Relaxed structures from a DFT study of Sb substituting for Si at the coincidence interface of Si-terminated NiSi2(111) with N-terminated TiN(111)

They can include metastable forms and reference structures, such as a clean host or a free molecule. Learned potentials proposed many of the starting structures, and made any amorphous part.

A periodic cell (N48Ni36SbSi71Ti36), relaxed in r2SCAN with the first 45 atoms held:
192
Lattice="9.52 3.2978 0 -7.616 6.5957 0 -0.0159 -0.3525 24.9285" pbc="T T T"
Ti 0.306 1.656 19.233
Ti 2.287 3.661 19.218
Ti -0.454 4.377 19.205
Ti -3.348 4.911 19.335
Ti -6.318 5.461 19.349
Ti 3.211 0.944 19.36
Ti -2.504 2.222 19.355
Ti 8.033 2.756 19.421
Ti 5.094 3.204 19.421
Ti 4.212 5.913 19.357
Ti 1.45 6.527 19.365
Ti -1.447 7.036 19.392
N 1.895 2.041 20.399
N -0.888 2.814 20.391
N 1.159 4.834 20.39
N 4.813 1.485 20.456
N 6.697 3.858 20.46
N -1.688 5.34 20.525
N 0.177 7.631 20.457
N 0.099 0.089 20.561
N -3.789 3.319 20.61
N 3.753 4.257 20.557
N -4.71 5.871 20.609
N 3.059 7.093 20.62
Si -4.98 4.329 21.495
Si 1.004 1.163 21.707
Si -1.187 4.036 21.697
Si 2.369 4.491 21.696
Si 6.536 4.207 22.139
Si 0.58 7.601 22.135
Si -3.011 7.752 22.138
Ni -3.132 3.182 22.677
Ni -4.908 6.486 22.681
Ni 2.627 6.594 22.68
Ni 0.74 3.223 22.897
Ni 8.427 3.162 22.915
Ni 4.562 3.312 22.918
Ni -1.251 6.493 22.939
Si -1.142 2.089 23.432
Si 2.664 2.154 23.442
Si 0.696 5.419 23.445
Si 6.453 2.124 23.494
Si -3.08 5.336 23.52
Si 4.481 5.473 23.521
Si 2.723 8.744 23.526
Si -3.083 3.569 0.052
Si -4.923 6.85 0.054
Si 2.668 6.918 0.055
Si 0.761 3.576 0.174
Si 4.539 3.63 0.192
Si 8.426 3.585 0.188
Si -1.17 6.832 0.205
Ni 2.676 2.434 0.898
Ni -1.184 2.493 0.894
Ni 6.468 2.485 0.895
Ni 0.79 5.803 0.895
Ni 4.548 5.827 0.949
Ni 2.705 9.082 0.947
Ni -3.072 5.738 0.954
Si -1.134 4.681 1.65
Si 2.663 4.664 1.637
Si 0.749 1.394 1.652
Si -4.959 4.69 1.728
Si 6.454 4.692 1.661
Si -3.048 7.956 1.672
Si 0.774 7.989 1.653
Si -1.158 2.488 3.221
Si 2.669 2.469 3.224
Si 6.47 2.486 3.234
Si 0.768 5.779 3.215
Si 4.572 5.814 3.25
Si 2.669 9.088 3.246
Si -3.07 5.773 3.257
Ni 2.678 4.667 3.939
Ni 0.741 1.4 3.969
Ni -1.136 4.685 3.963
Ni 6.471 4.689 3.984
Ni -3.047 7.973 4.001
Ni 0.759 7.973 3.965
Ni -4.968 4.71 4.055
Si 0.761 3.585 4.743
Si 8.372 3.589 4.75
Si -3.041 3.588 4.756
Si 4.59 3.594 4.762
Si -4.993 6.924 4.81
Si -1.14 6.859 4.759
Si 2.656 6.863 4.754
Si 2.693 4.674 6.279
Si 0.75 7.942 6.299
Si -3.063 7.998 6.333
Si 0.657 1.446 6.409
Si -1.145 4.614 6.365
Si -5 4.741 6.36
Si 6.543 4.736 6.391
Ni 8.354 3.496 7.001
Ni -3.115 3.649 7.002
Ni 0.814 3.636 6.99
Ni 4.598 3.595 7.041
Ni 2.656 6.844 7.034
Ni -1.154 6.855 7.038
Ni -5.003 6.967 7.113
Si 6.451 2.47 7.833
Si -3.094 5.842 7.809
Si 4.575 5.767 7.847
Si 2.637 9.048 7.835
Si 2.678 2.582 7.92
Si 0.737 5.77 7.868
Ni -1.139 2.477 8.286
Si 0.682 3.598 9.299
Si 8.313 3.607 9.311
Si -3.01 3.678 9.258
Si 2.629 6.731 9.392
Si -1.241 6.892 9.381
Si 4.58 3.624 9.476
Si -5.088 7.135 9.533
Ni 6.424 2.483 10.079
Ni 0.572 5.668 10.121
Ni 4.663 5.787 10.134
Ni -3.148 5.962 10.059
Ni 2.643 8.985 10.09
Ni 0.45 1.546 10.196
Ni 2.661 2.767 10.218
Si -4.895 4.698 10.499
Si -1.428 2.638 10.726
Si 4.549 1.544 11.198
Sb 0.631 7.856 11.201
Si -1.44 5.011 11.317
Si 6.463 4.308 11.399
Si 2.294 3.788 12.215
Si 0.413 1.59 12.325
Si -6.186 5.466 12.334
Si 4.297 6.033 12.282
N 4.767 1.57 12.993
N -1.753 5.337 13.039
N 0.246 -0.016 13.141
N 1.898 2.22 13.149
N 6.683 3.834 13.11
N 3.761 4.46 13.07
N 3.069 7.148 13.101
N -0.767 2.545 13.242
N 1.151 4.791 13.178
N 0.162 7.649 13.239
N -3.847 3.177 13.264
N -4.788 5.967 13.268
Ti -3.087 6.499 14.132
Ti 6.402 2.088 14.213
Ti -2.163 3.71 14.208
Ti -0.197 5.948 14.192
Ti 3.616 2.637 14.346
Ti -1.286 0.981 14.363
Ti 5.467 4.813 14.403
Ti 1.632 8.185 14.442
Ti 1.73 0.531 14.533
Ti 0.683 3.268 14.456
Ti -4.939 4.35 14.516
Ti 2.59 5.472 14.464
N -0.576 4.346 15.548
N -1.498 7.058 15.492
N 3.329 1.015 15.588
N 0.378 1.573 15.633
N -2.478 2.11 15.58
N 7.986 2.671 15.599
N 5.158 3.184 15.585
N 2.326 3.776 15.607
N -3.353 4.873 15.562
N 1.334 6.554 15.607
N -6.266 5.446 15.665
N 4.199 5.968 15.657
Ti 4.842 1.557 16.827
Ti 2.013 2.132 16.842
Ti -0.883 2.663 16.816
Ti -3.735 3.202 16.847
Ti 1.039 4.91 16.815
Ti -1.826 5.426 16.756
Ti 0.103 7.638 16.842
Ti 0.09 -0.07 16.876
Ti 6.72 3.758 16.86
Ti 3.898 4.334 16.86
Ti -4.631 5.971 16.852
Ti 2.951 7.106 16.892
N 0.712 3.235 17.992
N -2.141 3.807 18.039
N 1.665 0.472 18.066
N -1.249 1.037 18.081
N 6.43 2.122 18.141
N 3.609 2.622 18.081
N -4.979 4.332 18.108
N 5.468 4.854 18.116
N 2.642 5.426 18.066
N -0.207 6.019 18.061
N -3.048 6.522 18.094
N 1.656 8.196 18.118

A periodic cell (N48Ni36SbSi71Ti36), relaxed in r2SCAN with the first 45 atoms held:
192
Lattice="9.52 3.2978 0 -7.616 6.5957 0 -0.0159 -0.3525 24.9285" pbc="T T T"
Ti 0.306 1.656 19.233
Ti 2.287 3.661 19.218
Ti -0.454 4.377 19.205
Ti -3.348 4.911 19.335
Ti -6.318 5.461 19.349
Ti 3.211 0.944 19.36
Ti -2.504 2.222 19.355
Ti 8.033 2.756 19.421
Ti 5.094 3.204 19.421
Ti 4.212 5.913 19.357
Ti 1.45 6.527 19.365
Ti -1.447 7.036 19.392
N 1.895 2.041 20.399
N -0.888 2.814 20.391
N 1.159 4.834 20.39
N 4.813 1.485 20.456
N 6.697 3.858 20.46
N -1.688 5.34 20.525
N 0.177 7.631 20.457
N 0.099 0.089 20.561
N -3.789 3.319 20.61
N 3.753 4.257 20.557
N -4.71 5.871 20.609
N 3.059 7.093 20.62
Si -4.98 4.329 21.495
Si 1.004 1.163 21.707
Si -1.187 4.036 21.697
Si 2.369 4.491 21.696
Si 6.536 4.207 22.139
Si 0.58 7.601 22.135
Si -3.011 7.752 22.138
Ni -3.132 3.182 22.677
Ni -4.908 6.486 22.681
Ni 2.627 6.594 22.68
Ni 0.74 3.223 22.897
Ni 8.427 3.162 22.915
Ni 4.562 3.312 22.918
Ni -1.251 6.493 22.939
Si -1.142 2.089 23.432
Si 2.664 2.154 23.442
Si 0.696 5.419 23.445
Si 6.453 2.124 23.494
Si -3.08 5.336 23.52
Si 4.481 5.473 23.521
Si 2.723 8.744 23.526
Si -3.091 3.565 0.05
Si -4.93 6.848 0.054
Si 2.662 6.915 0.055
Si 0.756 3.574 0.174
Si 4.533 3.625 0.192
Si 8.42 3.581 0.188
Si -1.18 6.826 0.205
Ni 2.668 2.431 0.901
Ni -1.19 2.492 0.889
Ni 6.462 2.478 0.894
Ni 0.783 5.801 0.895
Ni 4.54 5.821 0.948
Ni 2.697 9.079 0.948
Ni -3.084 5.731 0.954
Si -1.142 4.678 1.647
Si 2.653 4.662 1.638
Si 0.739 1.391 1.653
Si -4.97 4.682 1.73
Si 6.448 4.686 1.654
Si -3.055 7.949 1.671
Si 0.767 7.984 1.656
Si -1.169 2.484 3.214
Si 2.655 2.463 3.228
Si 6.46 2.475 3.231
Si 0.755 5.776 3.214
Si 4.56 5.803 3.248
Si 2.654 9.083 3.247
Si -3.088 5.762 3.257
Ni 2.661 4.664 3.943
Ni 0.724 1.397 3.971
Ni -1.151 4.682 3.96
Ni 6.466 4.678 3.97
Ni -3.06 7.959 3.998
Ni 0.748 7.969 3.972
Ni -4.988 4.693 4.06
Si -3.053 3.573 4.746
Si 0.742 3.582 4.745
Si 4.579 3.586 4.741
Si 8.36 3.582 4.761
Si -5.012 6.911 4.8
Si -1.152 6.853 4.764
Si 2.637 6.855 4.772
Si 2.67 4.671 6.28
Si 0.735 7.933 6.306
Si -3.078 7.98 6.327
Si 0.629 1.446 6.41
Si -1.167 4.612 6.357
Si -5.027 4.718 6.364
Si 6.535 4.718 6.374
Ni 8.342 3.485 7.024
Ni -3.13 3.621 6.989
Ni 0.784 3.642 6.997
Ni 4.592 3.585 7.004
Ni -1.165 6.848 7.048
Ni 2.628 6.83 7.071
Ni -5.033 6.947 7.092
Si 6.443 2.459 7.839
Si -3.101 5.814 7.766
Si 4.547 5.764 7.837
Si 2.657 2.579 7.881
Si 0.716 5.766 7.911
Si 2.606 9.018 7.867
Ni -1.152 2.449 8.303
Si -3.04 3.63 9.247
Si 0.628 3.623 9.307
Si 8.318 3.558 9.361
Si 4.606 3.652 9.363
Si -1.179 6.866 9.409
Si -5.221 7.057 9.429
Si 2.529 6.735 9.492
Ni -3.174 5.867 9.989
Ni 6.495 2.455 10.09
Ni 4.613 5.77 10.127
Ni 0.453 1.546 10.193
Ni 2.613 2.857 10.153
Ni 0.556 5.71 10.207
Ni 2.514 8.926 10.166
Si -4.962 4.675 10.469
Si -1.435 2.631 10.725
Sb 4.468 1.485 11.168
Si 0.522 7.798 11.244
Si -1.452 4.995 11.321
Si 6.494 4.281 11.41
Si 2.291 3.797 12.217
Si 0.422 1.593 12.323
Si -6.197 5.453 12.334
Si 4.305 6.02 12.285
N -1.775 5.345 13.036
N 0.195 7.674 13.021
N 0.256 -0.006 13.143
N 1.912 2.228 13.146
N 6.692 3.833 13.122
N 3.768 4.445 13.074
N 3.081 7.135 13.105
N 4.793 1.571 13.224
N -0.758 2.55 13.239
N 1.153 4.796 13.17
N -3.84 3.17 13.264
N -4.783 5.966 13.264
Ti -0.183 5.967 14.131
Ti 6.44 2.086 14.221
Ti -2.153 3.705 14.209
Ti -3.081 6.474 14.209
Ti -1.265 0.985 14.367
Ti 3.617 2.651 14.398
Ti 5.48 4.81 14.408
Ti 1.626 8.181 14.382
Ti 1.736 0.524 14.532
Ti 0.684 3.278 14.456
Ti -4.941 4.345 14.512
Ti 2.595 5.481 14.461
N -0.572 4.355 15.536
N -1.474 7.056 15.495
N 3.323 1.014 15.615
N 0.382 1.576 15.63
N -2.472 2.11 15.582
N 7.998 2.666 15.586
N 5.169 3.188 15.603
N 2.322 3.784 15.617
N -3.354 4.866 15.574
N 1.329 6.559 15.579
N -6.271 5.443 15.654
N 4.201 5.966 15.659
Ti 4.849 1.558 16.84
Ti -0.882 2.663 16.814
Ti -3.734 3.209 16.849
Ti 1.036 4.916 16.806
Ti -1.815 5.425 16.757
Ti 0.11 7.635 16.829
Ti 0.086 -0.076 16.866
Ti 2.006 2.13 16.851
Ti 6.726 3.758 16.859
Ti 3.897 4.341 16.868
Ti -4.634 5.967 16.862
Ti 2.946 7.109 16.881
N 0.71 3.239 17.992
N -2.138 3.807 18.04
N 1.663 0.469 18.066
N -1.245 1.04 18.08
N 6.436 2.122 18.141
N 3.609 2.624 18.084
N -4.983 4.329 18.108
N 5.471 4.852 18.115
N 2.641 5.428 18.065
N -0.205 6.023 18.06
N -3.048 6.519 18.096
N 1.656 8.195 18.115

A periodic cell (N48Ni36SbSi71Ti36), relaxed in r2SCAN with the first 45 atoms held:
192
Lattice="9.52 3.2978 0 -7.616 6.5957 0 -0.0159 -0.3525 24.9285" pbc="T T T"
Ti 0.306 1.656 19.233
Ti 2.287 3.661 19.218
Ti -0.454 4.377 19.205
Ti -3.348 4.911 19.335
Ti -6.318 5.461 19.349
Ti 3.211 0.944 19.36
Ti -2.504 2.222 19.355
Ti 8.033 2.756 19.421
Ti 5.094 3.204 19.421
Ti 4.212 5.913 19.357
Ti 1.45 6.527 19.365
Ti -1.447 7.036 19.392
N 1.895 2.041 20.399
N -0.888 2.814 20.391
N 1.159 4.834 20.39
N 4.813 1.485 20.456
N 6.697 3.858 20.46
N -1.688 5.34 20.525
N 0.177 7.631 20.457
N 0.099 0.089 20.561
N -3.789 3.319 20.61
N 3.753 4.257 20.557
N -4.71 5.871 20.609
N 3.059 7.093 20.62
Si -4.98 4.329 21.495
Si 1.004 1.163 21.707
Si -1.187 4.036 21.697
Si 2.369 4.491 21.696
Si 6.536 4.207 22.139
Si 0.58 7.601 22.135
Si -3.011 7.752 22.138
Ni -3.132 3.182 22.677
Ni -4.908 6.486 22.681
Ni 2.627 6.594 22.68
Ni 0.74 3.223 22.897
Ni 8.427 3.162 22.915
Ni 4.562 3.312 22.918
Ni -1.251 6.493 22.939
Si -1.142 2.089 23.432
Si 2.664 2.154 23.442
Si 0.696 5.419 23.445
Si 6.453 2.124 23.494
Si -3.08 5.336 23.52
Si 4.481 5.473 23.521
Si 2.723 8.744 23.526
Si -3.096 3.577 0.053
Si -4.936 6.859 0.056
Si 2.656 6.926 0.055
Si 0.749 3.583 0.175
Si 4.523 3.639 0.193
Si 8.409 3.595 0.189
Si -1.187 6.838 0.206
Ni 2.661 2.444 0.907
Ni -1.198 2.505 0.894
Ni 6.448 2.491 0.893
Ni 0.777 5.81 0.892
Ni 4.532 5.838 0.948
Ni 2.685 9.095 0.95
Ni -3.091 5.746 0.959
Si 2.648 4.677 1.641
Si 0.73 1.406 1.659
Si -4.981 4.701 1.732
Si -1.148 4.693 1.652
Si 6.436 4.7 1.654
Si -3.066 7.963 1.682
Si 0.754 7.996 1.651
Si -1.184 2.508 3.22
Si 2.642 2.486 3.237
Si 6.436 2.495 3.232
Si 0.745 5.794 3.213
Si 4.546 5.833 3.249
Si -3.103 5.787 3.265
Si 2.631 9.108 3.25
Ni 2.659 4.692 3.946
Ni 0.706 1.424 3.98
Ni -1.159 4.707 3.966
Ni 6.445 4.701 3.968
Ni -3.08 7.981 4.018
Ni 0.719 7.983 3.96
Ni -5.011 4.728 4.062
Si -3.072 3.604 4.723
Si 0.738 3.612 4.749
Si 8.339 3.597 4.745
Si 4.566 3.609 4.763
Si -5.036 6.941 4.827
Si -1.175 6.874 4.789
Si 2.613 6.889 4.77
Si 2.672 4.716 6.284
Si 0.687 7.952 6.299
Si 0.597 1.49 6.429
Si -1.175 4.643 6.368
Si -5.068 4.773 6.378
Si 6.507 4.751 6.372
Si -3.116 8.014 6.354
Ni -3.172 3.675 6.934
Ni 8.304 3.485 6.989
Ni 4.574 3.61 7.037
Ni 0.814 3.704 6.993
Ni -1.208 6.881 7.087
Ni 2.578 6.886 7.062
Ni -5.084 6.997 7.131
Si 4.473 5.788 7.803
Si -3.162 5.895 7.811
Si 6.414 2.501 7.876
Si 2.653 2.62 7.929
Si 0.678 5.81 7.921
Si 2.566 9.065 7.894
Ni -1.025 2.421 8.099
Si 8.284 3.64 9.311
Si 0.643 3.653 9.319
Sb -2.873 3.539 9.38
Si 4.554 3.661 9.482
Si 2.445 6.825 9.488
Si -1.27 6.993 9.479
Si -5.22 7.147 9.524
Ni 6.447 2.541 10.137
Ni 4.458 5.849 10.087
Ni -3.216 6.037 10.086
Ni 0.344 1.64 10.232
Ni 2.646 2.761 10.221
Ni 0.478 5.773 10.193
Ni 2.438 9.008 10.19
Si -5.036 4.779 10.466
Si 4.56 1.575 11.216
Si 0.476 7.846 11.248
Si -1.289 2.717 11.41
Si -1.461 5.145 11.382
Si 6.571 4.257 11.498
Si 2.325 3.773 12.214
Si 0.567 1.492 12.327
Si 4.303 6.018 12.272
Si -6.192 5.42 12.359
N 4.776 1.573 13.007
N 0.2 7.672 13.026
N -0.754 2.533 13.136
N 3.787 4.441 13.077
N -1.779 5.373 13.094
N 3.081 7.119 13.12
N 0.271 -0.036 13.169
N 1.942 2.203 13.173
N 6.721 3.819 13.182
N 1.165 4.773 13.152
N -3.834 3.164 13.256
N -4.788 5.953 13.283
Ti 6.437 2.072 14.202
Ti -0.176 5.965 14.155
Ti -3.09 6.505 14.157
Ti -2.181 3.75 14.291
Ti -1.245 0.971 14.398
Ti 3.649 2.63 14.354
Ti 0.695 3.28 14.442
Ti 5.483 4.815 14.413
Ti 1.622 8.163 14.388
Ti -4.931 4.335 14.516
Ti 2.599 5.464 14.458
Ti 1.744 0.504 14.568
N -0.564 4.352 15.539
N -1.48 7.059 15.481
N 3.337 1.016 15.601
N 0.378 1.58 15.618
N -2.468 2.108 15.59
N 7.992 2.659 15.583
N 5.171 3.18 15.588
N 2.326 3.771 15.6
N -3.354 4.876 15.581
N 1.333 6.551 15.582
N -6.269 5.432 15.666
N 4.205 5.959 15.659
Ti 4.85 1.555 16.835
Ti 2.006 2.128 16.838
Ti -0.876 2.662 16.816
Ti 1.033 4.912 16.803
Ti -1.808 5.429 16.755
Ti 0.115 7.638 16.829
Ti 0.083 -0.074 16.869
Ti -3.735 3.199 16.859
Ti 6.72 3.756 16.857
Ti 3.896 4.329 16.861
Ti -4.615 5.96 16.858
Ti 2.947 7.105 16.884
N 0.713 3.237 17.992
N -2.137 3.807 18.038
N 1.666 0.465 18.064
N -1.245 1.04 18.08
N 6.436 2.121 18.139
N 3.61 2.619 18.081
N -4.981 4.328 18.11
N 5.467 4.85 18.117
N 2.64 5.423 18.062
N -0.201 6.023 18.06
N -3.044 6.521 18.099
N 1.657 8.194 18.117

A periodic cell (N48Ni36SbSi71Ti36), relaxed in r2SCAN with the first 45 atoms held:
192
Lattice="9.52 3.2978 0 -7.616 6.5957 0 -0.0159 -0.3525 24.9285" pbc="T T T"
Ti 0.306 1.656 19.233
Ti 2.287 3.661 19.218
Ti -0.454 4.377 19.205
Ti -3.348 4.911 19.335
Ti -6.318 5.461 19.349
Ti 3.211 0.944 19.36
Ti -2.504 2.222 19.355
Ti 8.033 2.756 19.421
Ti 5.094 3.204 19.421
Ti 4.212 5.913 19.357
Ti 1.45 6.527 19.365
Ti -1.447 7.036 19.392
N 1.895 2.041 20.399
N -0.888 2.814 20.391
N 1.159 4.834 20.39
N 4.813 1.485 20.456
N 6.697 3.858 20.46
N -1.688 5.34 20.525
N 0.177 7.631 20.457
N 0.099 0.089 20.561
N -3.789 3.319 20.61
N 3.753 4.257 20.557
N -4.71 5.871 20.609
N 3.059 7.093 20.62
Si -4.98 4.329 21.495
Si 1.004 1.163 21.707
Si -1.187 4.036 21.697
Si 2.369 4.491 21.696
Si 6.536 4.207 22.139
Si 0.58 7.601 22.135
Si -3.011 7.752 22.138
Ni -3.132 3.182 22.677
Ni -4.908 6.486 22.681
Ni 2.627 6.594 22.68
Ni 0.74 3.223 22.897
Ni 8.427 3.162 22.915
Ni 4.562 3.312 22.918
Ni -1.251 6.493 22.939
Si -1.142 2.089 23.432
Si 2.664 2.154 23.442
Si 0.696 5.419 23.445
Si 6.453 2.124 23.494
Si -3.08 5.336 23.52
Si 4.481 5.473 23.521
Si 2.723 8.744 23.526
Si -3.081 3.572 0.053
Si -4.921 6.855 0.055
Si 2.673 6.923 0.057
Si 0.764 3.583 0.176
Si 4.542 3.634 0.195
Si 8.43 3.589 0.19
Si -1.169 6.835 0.208
Ni 2.676 2.441 0.902
Ni -1.18 2.498 0.895
Ni 6.474 2.489 0.899
Ni 0.797 5.811 0.898
Ni -3.074 5.741 0.96
Ni 4.552 5.83 0.955
Ni 2.709 9.089 0.953
Si -1.128 4.687 1.647
Si 2.667 4.67 1.647
Si 0.751 1.4 1.662
Si -4.959 4.693 1.742
Si 6.459 4.696 1.667
Si -3.046 7.963 1.673
Si 0.781 7.995 1.663
Si -1.152 2.498 3.223
Si 2.67 2.478 3.231
Si 6.479 2.495 3.24
Si 0.781 5.792 3.22
Si -3.071 5.782 3.265
Si 4.578 5.82 3.259
Si 2.674 9.098 3.257
Ni 0.741 1.412 3.986
Ni -1.125 4.699 3.954
Ni 2.686 4.675 3.956
Ni 6.482 4.696 3.992
Ni -3.044 7.985 3.999
Ni 0.771 7.983 3.982
Ni -4.971 4.712 4.079
Si -3.029 3.598 4.751
Si 0.767 3.599 4.756
Si 4.6 3.604 4.776
Si 8.379 3.595 4.776
Si -4.99 6.935 4.814
Si -1.136 6.876 4.755
Si 2.657 6.866 4.787
Si -1.139 4.644 6.335
Si 2.704 4.684 6.302
Si -3.068 8.024 6.332
Si 0.756 7.957 6.324
Si 0.648 1.467 6.432
Si -5.005 4.747 6.391
Si 6.562 4.752 6.4
Ni 8.357 3.507 7.04
Ni -3.084 3.676 6.992
Ni 0.812 3.658 7.009
Ni -1.171 6.89 7.026
Ni 4.618 3.609 7.059
Ni 2.647 6.843 7.076
Ni -5.005 6.991 7.11
Si -3.094 5.877 7.802
Si 6.464 2.487 7.879
Si 2.689 2.608 7.927
Si 0.635 5.76 7.877
Si 4.646 5.776 7.851
Si 2.65 9.093 7.862
Ni -1.123 2.463 8.31
Si -2.953 3.722 9.241
Si 0.691 3.615 9.336
Si 8.35 3.558 9.384
Si -1.229 6.95 9.394
Si 4.633 3.626 9.51
Si -5.087 7.137 9.524
Sb 2.535 6.628 9.659
Ni -3.127 6.019 10.043
Ni 6.499 2.464 10.142
Ni 0.467 1.561 10.209
Ni 2.697 2.754 10.212
Ni 0.368 5.669 10.238
Ni 4.841 5.785 10.185
Ni 2.66 9.019 10.165
Si -4.774 4.749 10.583
Si -1.425 2.641 10.731
Si 4.583 1.542 11.208
Si 0.349 7.753 11.314
Si 6.501 4.293 11.419
Si -1.527 5.018 11.354
Si 2.308 3.771 12.214
Si 0.408 1.589 12.332
Si -6.213 5.464 12.341
Si 4.335 6.025 12.302
N 4.767 1.563 13.001
N 6.689 3.841 13.13
N 3.774 4.455 13.071
N -1.785 5.333 13.07
N 3.083 7.133 13.09
N 0.177 7.655 13.063
N 0.233 -0.012 13.151
N 1.9 2.215 13.15
N 1.159 4.782 13.166
N -0.766 2.547 13.253
N -3.831 3.175 13.294
N -4.797 5.958 13.269
Ti -3.094 6.499 14.149
Ti 6.409 2.085 14.195
Ti -2.156 3.706 14.233
Ti -0.191 5.95 14.163
Ti 3.626 2.635 14.347
Ti -1.277 0.976 14.372
Ti 5.473 4.806 14.42
Ti 1.615 8.179 14.395
Ti 1.727 0.525 14.53
Ti 0.686 3.272 14.453
Ti -4.944 4.35 14.52
Ti 2.592 5.471 14.455
N -0.573 4.351 15.543
N -1.49 7.057 15.473
N 3.325 1.014 15.589
N 0.38 1.573 15.635
N -2.476 2.106 15.592
N 7.985 2.66 15.582
N 5.162 3.177 15.585
N 2.329 3.776 15.605
N -3.358 4.872 15.571
N 1.327 6.554 15.581
N -6.278 5.441 15.656
N 4.197 5.965 15.659
Ti 4.845 1.555 16.824
Ti 2.012 2.13 16.842
Ti -0.881 2.664 16.818
Ti 1.036 4.913 16.807
Ti -1.823 5.428 16.753
Ti 0.103 7.634 16.826
Ti 0.085 -0.078 16.868
Ti -3.74 3.203 16.857
Ti 6.723 3.751 16.856
Ti 3.897 4.332 16.862
Ti -4.635 5.97 16.855
Ti 2.942 7.103 16.881
N 0.713 3.237 17.991
N -2.14 3.808 18.039
N 1.66 0.47 18.064
N -1.247 1.037 18.079
N 6.432 2.118 18.138
N 3.61 2.62 18.081
N -4.986 4.331 18.107
N 5.47 4.85 18.116
N 2.642 5.424 18.063
N -0.206 6.019 18.058
N -3.05 6.521 18.093
N 1.653 8.193 18.114
